First-principles data

Q: What does PBE+rVV10L give for NiPtGe2(010) (P21/m) (3.6 Å thin film)?
A: The work function is 4.91 eV.